DFT results

Cu₂₁Mn₃Si₃O₁₂(PO₄)₅ (P3), temperature: 300 by self-consistent phonons (a learned potential corrected by r²SCAN, on DFT's structure as the potential relaxed it when warm) => lowest static frequency in the superlattice at 300 K by SCPH in a potential corrected to r2SCAN 17 cm⁻¹, static frequency of the softest mode that doubles the cell at 300 K by SCPH in a potential corrected to r2SCAN 26 cm⁻¹, static frequency of the lowest optical mode at Γ at 300 K by SCPH in a potential corrected to r2SCAN 24 cm⁻¹, static frequency of the lowest optical mode at Γ, if it's polar, at 300 K by SCPH in a potential corrected to r2SCAN 24 cm⁻¹, anharmonicity σ, with zero-point motion, at 300 K by SCPH in a potential corrected to r2SCAN 0.26, volume at 300 K by SCPH in a potential corrected to r2SCAN 11.82 Å³ per atom